CuPt-ordered In0.5Al0.5P, at 1.5 GPa; r²SCAN (remark: without LO-TO splitting); highest optical phonon frequency at Γ: 434 1/cm
cubic PbS2 in Fd-3m, No. 227; r²SCAN (remark: without LO-TO splitting); highest optical phonon frequency at Γ: 279 1/cm